First-principles data

Task: estimate the HSE06-D3(BJ)//r2SCAN+rVV10 result for bis(cyclopentadienyl)dimethylhafnium adsorbed on a full inhibitor layer of acetic acid (bound by AcOH + OH* → C2H3O2* + H2O; 3.4 per nm²) on amorphous SiO₂ with 4.1 OH per 100 Å² of surface (slab cell with a surface area of 1.45 nm²) (remark: not checked against measurements; one patch of a glass that a learned potential made; the slab has a lower form).
Answer: energy of molecular adsorption, with negative values meaning bound -0.80 eV

Q: What does optB88-vdW//r2SCAN+rVV10 give for tricarbonyl(trimethylenemethane)ruthenium adsorbed on a full inhibitor layer of trimethylamine (bound by NMe3 → C3H8N* + ½ H2; 3.2 per nm²), less one molecule per cell, on bare Ru(0001) (1.57 nm² cell) (remark: not checked against measurements; it binds more strongly between the inhibitors)?
A: The energy of molecular adsorption, with negative values meaning bound is -0.89 eV.

Q: What does ωB97M-V//r2SCAN+rVV10 give for dichlorobis(cyclopentadienyl)hafnium adsorbed on a full inhibitor layer of acetylacetone (enol) (bound by Hacac + NH2* → C5H7O2* + NH3; 3.4 per nm²), less one molecule per cell, on a-Si₃N₄ with 4.3 NH₂/nm² and 4.3 NH/nm² (slab cell with a surface area of 1.16 nm²) (remark: not checked against measurements; one patch of a glass that a learned potential made; the slab has a lower form)?
A: The energy of molecular adsorption, with negative values meaning bound is -1.11 eV.

Task: estimate the r2SCAN+rVV10 result for tricarbonyl(cycloheptatriene)molybdenum adsorbed on a full inhibitor layer of bis(dimethylamino)dimethylsilane (bound by SiMe2(NMe2)2 → SiC4H12N* + C2H6N*; 1.3 per nm²) on W (110), bare (slab cell with a surface area of 1.48 nm²) (remark: not checked against measurements; it binds more strongly between the inhibitors).
Answer: energy of molecular adsorption, with negative values meaning bound -0.62 eV